Simulation summary

According to r²SCAN, Cd(SO2)2(AsF6)2 [Fdd2] has a distance to the next valence band of 0.00 eV.

According to r²SCAN, Nb4Fe2C [Fd-3m] has a field gradient Vzz (Fe) of -1.96 ×10²¹ V/m², a field gradient's asymmetry (Fe) of 0.42, a field gradient Vzz (C) of 0.07 ×10²¹ V/m² and a field gradient's asymmetry (C) of 0.99.